DFT results

When C interstitial transport along the (101) twin in MnP-structured NiSi is calculated with PBEsol (remark: not checked against measurements; some host atoms leave their sites in the lowest form), the segregation energy referenced to the identical defect in bulk NiSi (negative values favor segregation) is -1.34 eV.